AlI3* on Al-terminated Al3Ti(110) precovered with 17.1 Al*/nm², 1.4 nm² cell by rev-vdW-DF2 (remark: the surface itself rearranges) -> shortest bond from adsorbate Al to surface Al 2.54 Å, d_min(I–Al), adsorbate I to surface Al 2.86 Å, longest Al-I bond length in the adsorbate 2.69 Å